1. CdI2-type hafnium diselenide, +1.6% biaxial strain in (0001), no Poisson relaxation: PBE+D3(BJ) (remark: without LO-TO splitting) ω$_{max}$(Γ) 211 cm-1
2. Ba$_{2}$ZrTiO$_{6}$ (space group P4/mmm): DFT (PBEsol) average volume per atom 13.6 Å3/atom
3. YCoGe (space group Pnma): DFT (PBE) ΔE$_{f}$ -0.67 eV atom⁻¹
4. La$_{2}$OSe$_{2}$ (space group P2$_{1}$/c), under biaxial strain of +1.6% in the (001) plane: DFT (PBEsol) average volume per atom 24.3 Å3/atom
5. cerium dioxide (CeO$_{2}$) (space group P4$_{2}$/mnm): DFT (PBE) computed electronic band gap 1.91 eV [lab value: CeO2 (Fm-3m): band gap = 3.2 eV (bulk)]
6. CdSnTe$_{2}$ (space group P4mm): TPSS (remark: doubtful: it includes the strain energy of another functional's geometry) ΔE$_{f}$ -0.08 eV atom⁻¹
7. YSc$_{5}$N$_{6}$ (space group Pmmm), under biaxial strain of +1.6% in the (001) plane: DFT (PBEsol) average volume per atom 12.0 Å3/atom
8. SnSb$_{2}$S$_{2}$Te$_{2}$ (space group I$\bar{4}$m2): PET-MAD-S 1.6 (machine-learned potential) (remark: without LO-TO splitting) ω$_{max}$(Γ) 224 cm-1
9. K$_{2}$BaGeO$_{4}$ (space group I$\bar{4}$), 12 GPa: WC orientationally averaged effective hole mass (harmonic average) 1.737 m₀
10. DyMn3P3 (space group Pnma): DFT (PBE) ΔE$_{f}$ -0.69 eV atom⁻¹
11. CuIn (space group Pm$\bar{3}$m): PBE+D3 average volume per atom 17.3 Å3/atom
12. WMoS$_{3}$Se (space group P3m1), +1.6% biaxial strain in (0001), no Poisson relaxation: GFN1-xTB (tight binding) (remark: doubtful: it relaxed to a cell whose proportions differ from the given one's by over 8%) strain energy per atom 5.689 meV per atom, avg. in-plane stress (+ = tension) 3.123 GPa
13. ordered InSe$_{0.75}$S$_{0.25}$, atomically thin sheet, biaxially strained in plane by +1.6%: DFT (r2SCAN) average nearest-neighbor distance ⟨d$_{NN}$⟩ 2.622 Å, thickness excluding van der Waals radii 5.305 Å, shortest bond length from S to its first coordination sphere 2.556 Å, maximum first-shell S–neighbour separation r$_{max}$ 2.567 Å
14. silicon phosphide (SiP), atomically thin sheet, biaxially strained in plane by -2%: DFT (r2SCAN) orientationally averaged effective hole mass (harmonic average) 0.393 m₀
15. Ti2P (space group P-62m): PW91 mean density of states in a window of roughly ±0.2 eV centred on E$_{F}$ 0.887 states/eV per atom
16. YGaAl4N6 (space group Cm), +1.5% biaxial strain in the (100) plane: DFT (PBEsol) (remark: doubtful) orientationally averaged effective hole mass (harmonic average) 1.694 m₀
17. CdZn9 (space group Amm2), +0.75% biaxial strain in the (001) plane: DFT (PBEsol) average volume per atom 14.9 Å3/atom
18. cubic BaTiO3 (space group Pm-3m), -3% biaxial strain in the (001) plane: DFT (r2SCAN) (remark: doubtful) orientationally averaged effective hole mass (harmonic average) 1.125 m₀
19. Hf$_{4}$CN$_{3}$ (space group C2/m): DFT (PBE) shortest bond length from C to its first coordination sphere 2.260 Å, maximum first-shell C–neighbour separation r$_{max}$ 2.267 Å
20. HfZr2Nb2N5 (space group Immm), +2% biaxial strain in the (001) plane: PET-OMat-S (machine-learned potential) strain energy per atom 11.97 meV per atom, avg. in-plane stress (+ = tension) 8.185 GPa
21. Mg$_{3}$CdZn$_{4}$O$_{8}$ (space group Pm): DFT (PBE) ΔE$_{f}$ -1.84 eV atom⁻¹
22. Ga$_{6}$Te$_{3}$Se$_{2}$S, atomically thin sheet: DFT (PBE) cell length a 3.962 Å, unit-cell parameter b 23.11 Å, average nearest-neighbor distance ⟨d$_{NN}$⟩ 2.503 Å, thickness excluding van der Waals radii 5.203 Å, shortest bond length from Se to its first coordination sphere 2.489 Å, maximum first-shell Se–neighbour separation r$_{max}$ 2.541 Å
23. Sr2ZrIrO6 (space group P4/mmm): SCAN (remark: doubtful) net magnetic moment μ 0.11 μB per atom
24. ThVB4 (space group Cmmm): DFT (r2SCAN) mean density of states in a window of roughly ±0.4 eV centred on E$_{F}$ 0.248 states/eV per atom, Voigt–Reuss–Hill shear modulus 186.2 GPa, isotropic Young's modulus in the Voigt–Reuss–Hill (VRH) scheme 433.8 GPa, VRH Poisson's ratio 0.165, longitudinal sound speed in the polycrystalline material 7.502 km s⁻¹, shear sound speed (polycrystalline) 4.753 km s⁻¹